Computed values

formula & symmetry & system & method & remark & result \\
\hline
BaNiGe2 & R-3m & (11-20) surface, 8.1 Å film & DFT-PBEsol & - & density of states within about 0.2 eV of the Fermi level 0.674 states/eV per atom \\
Au2Ag7 & P-62m & - & DFT (r2SCAN) & - & density of states within about 0.2 eV of the Fermi level 0.238 states/eV per atom \\
Sc3Pt3CuGe2 & P-62m & - & DFT-PBEsol & - & density of states within about 0.2 eV of the Fermi level 0.524 states/eV per atom; shear modulus (Hill average) 67.28 GPa; Young's modulus (Hill average) 176.7 GPa; elastic constant C11 261.7 GPa; elastic constant C12 113.0 GPa; elastic constant C13 120.2 GPa \\
YPdNiIn & F$\bar{4}$3m & (110) surface, film 9.3 angstroms in thickness & DFT (r2SCAN) & - & density of states within about 0.2 eV of the Fermi level 0.585 states/eV per atom \\
Sc$_{4}$ZrRh$_{5}$ & P4/mmm & (110) surface, film 6.8 angstroms in thickness & optB88-vdW & - & density of states within about 0.2 eV of the Fermi level 0.644 states/eV per atom \\
MgTi & P4/nmm & (101) surface, film 10.9 angstroms in thickness & r2SCAN+rVV10 & - & density of states within about 0.2 eV of the Fermi level 0.676 states/eV per atom \\
molybdenum disilicide (MoSi$_{2}$) & - & (101)-oriented film, roughly 12 Å in thickness, outermost Si sites occupied by As & WC & - & density of states within about 0.2 eV of the Fermi level 0.222 states/eV per atom \\
HfTi$_{2}$N$_{2}$ & Immm & - & hybrid DFT (HSE06) & - & density of states within about 0.2 eV of the Fermi level 0.301 states/eV per atom \\
MgY8S4 & I4/m & (101) surface, 7.3 Å film & hybrid DFT (HSE06) & - & density of states within about 0.2 eV of the Fermi level 0.572 states/eV per atom \\
YbAu$_{3}$ & Pmmn & (100) surface, film 9.9 angstroms in thickness & hybrid DFT (HSE06) & doubtful & density of states within about 0.2 eV of the Fermi level 0.291 states/eV per atom \\
cerium fluorosulfide (CeSF) & P4/nmm & - & MS-PBEl & - & density of states within about 0.2 eV of the Fermi level 1.543 states/eV per atom; spin polarisation near the Fermi level 98.07 %; largest spin moment on one atom 0.891 μB \\
Y$_{2}$Ni$_{2}$Ga & Immm & - & HSE12s & - & density of states within about 0.2 eV of the Fermi level 0.448 states/eV per atom \\
Ti3MoPt & Cmcm & (110) surface, 8.5 Å film & DFT (r2SCAN) & - & density of states within about 0.2 eV of the Fermi level 0.883 states/eV per atom \\
BaPtGa & P4/nmm & (100) surface, film 4.6 angstroms in thickness & hybrid DFT (HSE06) & doubtful & density of states within about 0.2 eV of the Fermi level 0.576 states/eV per atom \\
Fe$_{2}$CoNi & Pmmm & (110) surface, film 6.1 angstroms in thickness & DFT-PBEsol & - & density of states within about 0.2 eV of the Fermi level 1.127 states/eV per atom; spin polarisation near the Fermi level -63.65 %; largest spin moment on one atom 2.703 μB \\
GaAl$_{2}$C & P6$_{3}$/mmc & (10$\bar{1}$0) surface, film 13.2 angstroms in thickness & DFT-PBEsol & - & density of states within about 0.2 eV of the Fermi level 0.173 states/eV per atom \\
GdPtSi & I4$_{1}$md & - & vdW-DF2 & - & density of states within about 0.2 eV of the Fermi level 0.668 states/eV per atom; spin polarisation near the Fermi level -2.83 %; largest spin moment on one atom 6.745 μB \\
ScCo2 & P63/mmc & (10-10) surface, 8.2 Å film & hybrid DFT (HSE06) & - & density of states within about 0.2 eV of the Fermi level 0.306 states/eV per atom; spin polarisation near the Fermi level 11.22 %; largest spin moment on one atom 2.122 μB \\
TiMo$_{2}$ & I4/mmm & (110) surface, film 11.0 angstroms in thickness & MVS & - & density of states within about 0.2 eV of the Fermi level 0.796 states/eV per atom \\
MgPd5Ag4 & P4/mmm & (101) surface, 12.3 Å film & HISS & - & density of states within about 0.2 eV of the Fermi level 0.167 states/eV per atom \\
TaSi$_{2}$C$_{3}$ & Cmc2$_{1}$ & (010) surface, film 8.5 angstroms in thickness & hybrid DFT (HSE06) & - & density of states within about 0.2 eV of the Fermi level 0.325 states/eV per atom \\
L10 AuCu & - & (101) surface, film 6.6 angstroms in thickness & WC & - & density of states within about 0.2 eV of the Fermi level 0.307 states/eV per atom \\
Y$_{4}$SeS$_{2}$ & R$\bar{3}$m & - & r2SCAN+D3(BJ) & - & density of states within about 0.2 eV of the Fermi level 0.481 states/eV per atom \\
CaVB4 & P6/mmm & - & vdW-DF-cx & - & density of states within about 0.2 eV of the Fermi level 0.388 states/eV per atom \\
Y$_{2}$FeGa$_{6}$ & - & (111)-oriented film, thickness ≈ 15 Å, indices referred to the ordered cell, Zn substituted for the outermost Ga & DFT (r2SCAN) & - & density of states within about 0.2 eV of the Fermi level 0.415 states/eV per atom; spin polarisation near the Fermi level -0.64 %; largest spin moment on one atom 2.553 μB \\
ordered Hf$_{0.75}$Ti$_{0.25}$As & P3m1 & - & hybrid DFT (HSE06) & - & density of states within about 0.2 eV of the Fermi level 0.229 states/eV per atom \\
MgSc$_{2}$Au$_{2}$ & P4/mbm & (100) surface, film 15.3 angstroms in thickness & BLYP & doubtful: the cells may differ in a second way, such as a distortion that only some of them made, so their differences needn't come from the stated change & density of states within about 0.2 eV of the Fermi level 0.782 states/eV per atom \\
TiTaC & P3m1 & (11-20) surface, 7.6 Å film & WC & - & density of states within about 0.2 eV of the Fermi level 0.768 states/eV per atom \\
Ba$_{2}$Ca$_{7}$ & P$\bar{3}$1m & (0001) surface, film 9.7 angstroms in thickness & DFT-PBEsol & - & density of states within about 0.2 eV of the Fermi level 1.770 states/eV per atom \\
Mn2FeNi & I-4m2 & - & SOGGA & doubtful & density of states within about 0.2 eV of the Fermi level 0.860 states/eV per atom; mean Fermi velocity 2.864 10⁵ m/s; spin polarisation near the Fermi level 2.72 %; largest spin moment on one atom 2.080 μB \\
ordered TaW$_{4.5}$Mo$_{0.5}$ & P$\bar{3}$m1 & (10$\bar{1}$0) surface, film 11.6 angstroms in thickness & SOGGA & - & density of states within about 0.2 eV of the Fermi level 0.598 states/eV per atom \\
MgScCu2 & Fm-3m & (110) surface, 4.5 Å film & TM & - & density of states within about 0.2 eV of the Fermi level 1.052 states/eV per atom \\